Computed values

With DFT-HSE06, we obtain for InPtTi6 in Pm-3 (under 6 GPa pressure) a density of states N(E) averaged over approximately E_F ± 0.2 eV of 0.600 states/eV per atom.
Calculations on anti-Ruddlesden–Popper Ca4As2O in I4/mmm with DFT-r2SCAN yield an arithmetic mean of the Voigt and Reuss shear moduli of 45.69 GPa, an E_Hill of 110.2 GPa, a VRH Poisson's ratio of 0.206, a polycrystalline longitudinal elastic wave velocity v_l of 6.022 km s⁻¹ and a shear sound speed (polycrystalline) of 3.665 km s⁻¹.
With DFT-PBEsol, we obtain for CuNb2Hf in P4/mmm (remark: doubtful) a Fermi velocity averaged over the Fermi surface of 2.774 10⁵ m/s.
With SOGGA, we obtain for Ba5Cd in C2/m a density of states N(E) averaged over approximately E_F ± 0.2 eV of 1.277 states/eV per atom.
Calculations on Ge4Sn4S2Te5Se in P2/m (-1.5% biaxial strain in the (001) plane) with DFT-r2SCAN yield an average volume per atom of 26.3 Å³ per atom.
Calculations on CeFeGa2 in Cmcm with DFT-HSE06 (remark: doubtful: it relaxed to a cell whose proportions differ from the given one's by over 8%) yield an average volume per atom of 17.6 Å³ per atom.
Calculations on SnMnLi2Se4 in I-4 ((110) in-plane biaxial strain of -1.5%) with DFT-r2SCAN yield a net spin moment of 0.00 Bohr magnetons per atom.
Calculations on HfSe3 in Cmcm ((010) in-plane biaxial strain of -0.5%) with rev-vdW-DF2 yield a density of states N(E) averaged over approximately E_F ± 0.2 eV of 0.159 states/eV per atom, a strain-induced change in total energy of 0.588 meV per atom and an average in-plane stress (tensile positive) of -0.574 GPa.
With SOGGA, we obtain for Al4IrCaSi2 in P4/mmm (under +2.4% shear between [100] and [001]) a density of states N(E) averaged over approximately E_F ± 0.2 eV of 0.202 states/eV per atom, a strain-induced change in total energy of 1.967 meV per atom and a shear stress component of 1.480 GPa.
With rev-vdW-DF2, we obtain for SbAs5S3Se6 in Cm (+1.5% [100] uniaxial strain) an average volume per atom of 23.1 Å³ per atom.
Calculations on HfTaSe4 in P-3m1 with rVV10 yield an average volume per atom of 24.2 Å³ per atom.
With PET-OMAD-S (machine-learned potential), we obtain for Zn3Zr2Hf in I4/mmm (I4/mmm-ordered, unlike-pair fraction 56%) a ΔH_f of -0.28 eV per atom.